With harmonic transition-state theory on RPBE//rev-vdW-DF2, we obtain for the dissociation of adsorbed SiOH into adsorbed OH and Si on Ru(10-11) a log₁₀ of the forward rate constant kf (s⁻¹) at 200 °C of -4.0, a log₁₀ of the forward rate constant kf (s⁻¹) at 300 °C of -1.3, a log₁₀ of the forward rate constant kf (s⁻¹) at 400 °C of 0.6 and a 300 °C reverse rate constant per site at unit coverages, log10(k/s⁻¹) of 6.4. Calculations on the reaction C6H6N* + H2O → aniline + OH* at a full inhibitor layer of aniline (bound by aniline + OH* → C6H6N* + H2O; 2.7 per nm²) on model native oxide of Mo: a-MoO3, 4.1 OH nm⁻² (1.46 nm² cell) with rev-vdW-DF2//r2SCAN+rVV10 (remark: r2SCAN+rVV10 missed its lab check on layers' densities and losses; from a constrained structure, not a true saddle; one patch of a glass that a learned potential made) yield a reaction barrier from the adsorbed state of 0.60 eV and a ΔETS (vs. separated reactants) of 0.16 eV. Calculations on a surface Si atom (bonded to 3 Si, and to Cl of the adsorbate; 0.3 Å below the adsorbate-free surface's top heavy atom; one of 2 alike) beside reacted ZrCl4 (split into Cl2Zr (on Si) and 2 × Cl (on Si)) on clean (100) surface of silicon with p(2×2) ordering of buckled dimers (coverage 0.85 per nm²) with r2SCAN+rVV10 (remark: other products may be lower) yield a smallest bonded Si–Si distance of 2.35 Å, a d_max(Si–Si) of 2.43 Å and a distance from surface Si to the bonded Cl atom of the adsorbate of 2.07 Å. With CCSD(T)-corrected RPA+rSE//r2SCAN+rVV10, we obtain for PH3 on hydroxylated α-quartz SiO2(0001) with 9.7 geminal (Q2) silanols per nm² (coverage 0.70 per nm², intact) (remark: not checked against measurements) an E_ads (negative for stable adsorption) of -0.21 eV. With transition-state theory on r2SCAN+rVV10, we obtain for one HF molecule in phosphosilicate glass with one P to eight Si (modelled as Si32P4O74) (at one cell's bottleneck, in a ring of 7 Si, 2 P and 9 O atoms, centred 2.3 Å from the nearest atom of the undisturbed glass, closest contact H to O 1.70 Å) (remark: not checked against measurements; the glass is a bond-switching model; uncertain by an order of magnitude or more; a real film may be far more permeable) a decimal logarithm of the permeability P (mol m⁻¹ s⁻¹ Pa⁻¹) of that simulation cell in the dilute-gas limit at 200 °C of -14.2, a decimal logarithm of the permeability P (mol m⁻¹ s⁻¹ Pa⁻¹) of that simulation cell in the dilute-gas limit at 400 °C of -14.3 and a decimal logarithm of the permeability P (mol m⁻¹ s⁻¹ Pa⁻¹) of that simulation cell in the dilute-gas limit at 900 °C of -14.4. Calculations on interstitial B in monoclinic HfO2 in P21/c (net spin 1 μB at charge -2 and 0 μB at charge -3, in a metastable form at charge -2) with HSE06 (remark: one charge is never the lowest (negative U); the host also self-traps holes; such energies were too low in their lab check) yield a vertical photoluminescence energy for hole capture at charge -3 of 3.60 eV and a vertical valence-band-to-defect transition energy, initial charge -2 of 5.42 eV. With r²SCAN, we obtain for an unsupported Ø 1.35 nm nanowire with [001] axial orientation, made of tetragonal copper dialuminide in I4/mcm, #140 (48 atoms per repeat, as Al32Cu16) a fraction of bulk bonds broken in the ideal cut (bond cutoff 3.06 Å) of 17 % and a ratio of undercoordinated to total atoms Nuc/N_tot for the ideal bulk truncation of 58 %. With DD-r2SCAN, we obtain for N-site Sb (Sb_N) in β-trisilicon tetranitride in P63/m, #176 (on the N site with 3 Si neighbours at a mean 1.74 Å, net spin 1 μB at charge -3 and 0 μB at charge -4) (remark: it has rearranged away from the named sites; one charge is never the lowest (negative U); an unsure charge correction; such values missed their lab check) a reorganisation energy λ for q = -3, starting at the q = -4 equilibrium geometry of 0.91 eV, a Huang–Rhys factor S for relaxation in charge state -3 from the geometry of charge state -4 of 38, an effective phonon frequency ħΩ for charge state -3 in the -3/-4 configuration coordinate diagram of 19 meV, a reorganisation energy λ for q = -4, starting at the q = -3 equilibrium geometry of 0.93 eV, a Huang–Rhys factor S for relaxation in charge state -4 from the geometry of charge state -3 of 34 and an effective phonon frequency ħΩ for charge state -4 in the -3/-4 configuration coordinate diagram of 22 meV. With PBEsol ΔSCF on r2SCAN+rVV10 geometries, we obtain for an O atom (bonded to C) of gaseous propionic acid (EtCOOH) (isolated molecule) an O 1s core ionization energy (vacuum-level reference, calibrated using one measured peak) of 538.13 eV and an oxygen 1s core-electron binding energy shift (ΔCEBE) from O bonded to 2 H in gaseous H2O of -1.77 eV. With r2SCAN ΔSCF, we obtain for an In atom (with a share of the trapped electrons; neighbours O at 2.18, 2.27, 2.27, 2.30 and 2.37 Å; nearest metal In at 3.07 Å; 2.76 Å from the defect) at interstitial H (charge -1; as a hydroxyl; nearest metals Ga at 2.5 Å, Ga at 2.6 Å, In at 2.8 Å, Ga at 3.1 Å and Ga at 3.1 Å) in amorphous mixed oxide of indium, gallium and zinc in the atomic proportions 2:1:1 (remark: not checked against measurements; a learned potential made the glass; it may ionize in a larger cell; metals trap two of the electrons, and in HSE06 such forms are almost never as stable as charge +1; includes a lasting rearrangement of the glass; without the cell's charged background, about 0.2 eV higher per unit of positive charge) an In 3d XPS binding energy shift vs. the mean over In atoms in the defect-free film of -0.35 eV. Calculations on the reaction GeOF2⁺(g) → GeF2(g) + O⁺(g) with ωB97M-V//ωB97X-D3(BJ) (remark: not checked against measurements) yield a dissociation energy at 0 K of 5.14 eV. Calculations on Al on S's site in free-standing monolayer 2H-WS2 with r2SCAN+rVV10 + SOC (remark: its spin or shape changed in this method; such values missed their lab check) yield a (+1/0) defect level above the top of the valence band of 0.03 eV, a (+1/0) defect level below the bottom of the conduction band of 1.69 eV, a CTL (+1/0) w.r.t. vacuum of -5.70 eV, a (0/-1) defect level above the top of the valence band of 1.19 eV, a (0/-1) defect level below the bottom of the conduction band of 0.52 eV and a CTL (0/-1) w.r.t. vacuum of -4.53 eV.